DFT results

formula & symmetry & case & functional & remark & result \\
\hline
CuPdSbS$_{3}$ & #19 & carriers: holes, per-atom: 0.1 & DFT-PBEsol & - & T$_{c}$ at a hole doping level of 0.1 per atom 1.2 K; superconducting transition temperature from anisotropic theory with 0.1 holes per atom 1.3 K; EPC constant λ for p-type doping of 0.1 holes/atom 0.48; ω$_{log}$ at 0.1 holes/atom 11.5 meV \\
Rb$_{2}$InGe$_{4}$As$_{7}$ & #8 & (401) surface plane & DFT-r2SCAN & - & E$_{surf}$ 0.35 J m⁻² \\
Mn$_{2}$Pt$_{5}$Zn & #55 & - & DFT-r2SCAN & - & shear modulus 82 GPa; modulus of elasticity 216 GPa \\
ZnAlAsSe & R3m & - & DFT-r2SCAN & - & lattice thermal conductivity along the most conductive direction at 300 K (BTE, r2SCAN) 19.31 W/m-K \\
Cs$_{2}$TeS$_{2}$ & #36 & - & r²SCAN+rVV10 & - & heat of formation -1.04 eV/atom \\
ZnSc$_{3}$N$_{2}$ & #194 & - & DFT-r2SCAN & - & shear modulus 63 GPa; modulus of elasticity 162 GPa \\
LaNiGe$_{2}$ & #63 & - & DFT-r2SCAN & - & heat of formation -0.81 eV/atom \\
Fe$_{2}$Ni$_{3}$ & #139 & (105) surface plane & DFT-r2SCAN & - & work function Φ 4.92 eV \\
Hg3BeTe4 & I-42m & - & DFT-r2SCAN & - & mean atomic volume 31.6 Å3/atom \\
pyrochlore Bi$_{2}$Ru$_{2}$O$_{7}$ & - & wavelength: 633, thickness: 10 & PBEsol, for the best-conducting or the mean polarisation & - & first plasmon energy E$_{p}$ (best-conducting or mean polarisation) 1.98 eV \\
BaZnO$_{2}$ & #152 & - & PBEsol, with the gap widened to HSE06's & - & optical dielectric constant ε$_{∞}$ with the gap opened to match HSE06 3.7; static dielectric constant ε$_{0}$ with a scissor correction to the HSE06 gap 15.6 \\
Sb$_{4}$Te$_{2}$S & #166 & - & r²SCAN+rVV10 & only rough, in a semimetal & ratio of the two largest principal plasma energies (smaller/larger) 1 \\